With HSE06, we obtain for BaBiO3 (Pm-3m) (at 4.5 GPa) (remark: doubtful: the cells may differ in a second way, such as a distortion that only some of them made, so their differences needn't come from the stated change) a density of states N(E) averaged over approximately E_F ± 0.4 eV of 0.112 states/eV per atom.
Calculations on BrI (#63) with r²SCAN+D3(BJ) yield an electron effective mass of 0.67 m0.
Calculations on MnFe2Si3 (#65) with GGA-PBEsol (remark: without LO-TO splitting) yield an ω_max(Γ) of 464 cm-1.
With rMGGAC, we obtain for In3VO4 (#44) a computed bandgap of 0.7 eV.
Calculations on Hf2SnS2Se4 (#156) (P = 1 GPa) with OFR2 yield a hole effective mass (harmonic mean over directions) of 0.285 m0.
Calculations on Pb3ZnS3Se (#160) with r²SCAN yield a volume of 24 Å^3/atom.
Calculations on Y3SiN (#63) (biaxial ε_∥ = +0.5%, (001) plane) with GGA-PBEsol yield a density of states N(E) averaged over approximately E_F ± 0.2 eV of 0.912 states/eV per atom, a strain energy of 0.367 meV atom⁻¹ and a mean in-plane normal stress in the tension-positive convention of 0.776 GPa.
With GGA-PBEsol, we obtain for UFe2In (#225) (remark: doubtful) a volumetric mass density of 12.26 g/cm^3, an average nearest-neighbor distance ⟨d_NN⟩ of 2.734 Å, a unit-cell edge length a of 6.314 Å and a mean distance d_avg of the 8 nearest atoms from the Fe site of 2.734 Å.
Calculations on Ti2TaIr (#131) with r²SCAN yield a volume of 16 Å^3/atom.
Calculations on TiAg6Al5 (#65) with WC yield a density of states N(E) averaged over approximately E_F ± 0.4 eV of 0.456 states/eV per atom.
Calculations on Pt5Cu (#38) with HLE17 yield a density of states N(E) averaged over approximately E_F ± 0.2 eV of 1.445 states/eV per atom.
With r²SCAN, we obtain for RuCo2Ni2 (#12) a formation energy of 0.1 eV per atom.
Calculations on C2H12In2N2 (#14) with HSE06+BSE yield a binding energy of the lowest zero-momentum exciton of 0.985 eV, a lowest bright exciton energy of 4.291 eV and a 589 nm refractive index with excitonic contributions included of 1.875.
With GGA-PBEsol, we obtain for β′-TiNi2Al (biaxial ε_∥ = +0.8%, (001) plane) a volume of 12 Å^3/atom.
With LDA, we obtain for PtNi7Si8 (#8) (remark: doubtful: it includes the strain energy of another functional's geometry) a formation energy of -0.6 eV per atom.
Calculations on tetragonal strontium tin oxide (uniaxially strained by -1.2% along [110]) with HSE06 yield a mean transverse normal strain of 0.287 %.
Calculations on SrAg4Sb4 (#87) with r²SCAN (remark: doubtful: it includes the strain energy of another functional's geometry) yield a formation energy of -0.1 eV per atom.
With r²SCAN, we obtain for Zr12AlGaO2 (#148) (biaxial ε_∥ = +1.5%, (0001) plane) a lattice strain Δd/d_0 of the (0001) planes of -1.019 %.
Calculations on ZrTa2Fe3 (#123) (FM state) with GGA-PBEsol yield a magnetization M of 0.3 μB/atom.
With HSE06, we obtain for Hg2SiSe4 (#121) a bulk modulus B of 31 GPa.
With optPBE-vdW, we obtain for NiPdPt6Ge4 (#6) a volume of 16 Å^3/atom.
With r²SCAN+rVV10, we obtain for SrIr2Si2 (#139) a density of states N(E) averaged over approximately E_F ± 0.2 eV of 0.244 states/eV per atom.
Calculations on Sr2SeI2 (#166) with PBEsol+D3(BJ) yield a single-crystal elastic constant C13 of 15.42 GPa, a single-crystal elastic constant C33 of 35.62 GPa, a single-crystal elastic constant C44 of 12.69 GPa and an isotropic Poisson ratio (VRH) of 0.268.
Calculations on NaPuCO5 (#194) (+3.6% (11-20) biaxial strain, out-of-plane dimension fixed) with PBE0 yield a magnetization M of 0.4 μB/atom.